## orthorhombic V2CoPt6 (space group Fmmm, no. 69)
DFT-r2SCAN results
maximum integrated spin magnetization within an atomic sphere: 1.98 Bohr magnetons

## orthorhombic Ba2Zn5Ge3 (space group Ibam, no. 72)
DFT-r2SCAN results
PDOS(E_F) of barium 5d orbitals per eV per atom of Ba: 0.36
PDOS(E_F) of zinc 3d orbitals per eV per atom of Zn: 0.009
PDOS(E_F) of germanium 4s orbitals per eV per atom of Ge: 0.031
PDOS(E_F) of germanium 4p orbitals per eV per atom of Ge: 0.38

## monoclinic CaZn11Si (space group C2/m, no. 12)
DFT-r2SCAN results
volume-normalised absorption cross-section of a small spherical particle in water over 400–700 nm: 7.5 μm²/μm³
volume-normalised absorption cross-section of a small spherical particle in water over 700–1350 nm: 2.3 μm²/μm³

## argentojarosite (AgFe3(SO4)2(OH)6)
r2SCAN+U results
bulk modulus K: 65 GPa